Computed values

LiBiO₄H₂ [No. 15]
functional: r2SCAN+rVV10
magnetic moment per atom: 0.00 Bohr magnetons per atom

AgMo₄B₄Sb [No. 121]
functional: GGA-PBEsol
magnetic moment per atom: 0.00 Bohr magnetons per atom

Cu4FeIn3Te8 [P-4]
functional: r²SCAN
magnetic moment per atom: 0.00 Bohr magnetons per atom

WGe [No. 129]
functional: r²SCAN
magnetic moment per atom: 0.00 Bohr magnetons per atom

vanadium dioxyfluoride [No. 63]
functional: r2SCAN+rVV10
magnetic moment per atom: 0.00 Bohr magnetons per atom

PtRb₂GeTe₄ [No. 140]
functional: r2SCANh
magnetic moment per atom: 0.00 Bohr magnetons per atom

Ba₂C₆O [No. 164]
functional: r²SCAN
magnetic moment per atom: 0.00 Bohr magnetons per atom

Ti₁₂O₂₅ [No. 12]
functional: r²SCAN
remark: the magnetic order is undecided
magnetic moment per atom: 0.03 Bohr magnetons per atom

GaMg₃AgTe₅ [No. 21]
functional: r2SCAN+rVV10
magnetic moment per atom: 0.00 Bohr magnetons per atom

FeCrTa₂C₃ [No. 8]
functional: r²SCAN
magnetic moment per atom: 0.00 Bohr magnetons per atom

Bi₅Lu₃O₁₂ [No. 217]
functional: r²SCAN
magnetic moment per atom: 0.00 Bohr magnetons per atom

Co₂₄CsGe₂₆ [No. 189]
functional: r²SCAN
magnetic moment per atom: 0.00 Bohr magnetons per atom

GaZn₂AgS₄ [No. 121]
functional: r²SCAN
magnetic moment per atom: 0.00 Bohr magnetons per atom

pyrochlore samarium dititanate
functional: HSE
remark: 4f moments left out
magnetic moment per atom: 0.00 Bohr magnetons per atom

HfCo₂Ge [No. 62]
functional: r²SCAN
magnetic moment per atom: 0.00 Bohr magnetons per atom

Pb3SiO5 [P21]
functional: r²SCAN
magnetic moment per atom: 0.00 Bohr magnetons per atom

Re₂MgN₄ [No. 58]
functional: r2SCAN+rVV10
magnetic moment per atom: 0.00 Bohr magnetons per atom

ZrAgRbS₃ [No. 63]
functional: r²SCAN
magnetic moment per atom: 0.00 Bohr magnetons per atom

HfGeTe₄ [No. 36]
functional: r2SCAN+D4
magnetic moment per atom: 0.00 Bohr magnetons per atom

KLi2VS4 [I-42m]
functional: r²SCAN
magnetic moment per atom: 0.00 Bohr magnetons per atom

MnBa₃O₅ [No. 140]
functional: r²SCAN
magnetic moment per atom: 0.00 Bohr magnetons per atom

Pt4AlGe3 [Pmn21]
functional: OFR2
magnetic moment per atom: 0.00 Bohr magnetons per atom

cubic strontium stannate
functional: r²SCAN
magnetic moment per atom: 0.00 Bohr magnetons per atom

ε1-copper germanide [No. 59]
functional: revTPSS
magnetic moment per atom: 0.00 Bohr magnetons per atom